DFT results

Task: estimate the DFT (r2SCAN) result for the (100) surface plane of calcium titanium nitride (CaTiN$_2$) (No. 59) (d$_{slab}$ = 3.6 Å).
Answer: electron affinity 1.35 eV

Q: What does hybrid DFT (HSE06) give for the (110) surface of Fr3IrF6 (Fm-3m) (13.6 Å film) (remark: doubtful: the cells may differ in a second way, such as a distortion that only some of them made, so their differences needn't come from the stated change)?
A: The electron affinity is 1.46 eV.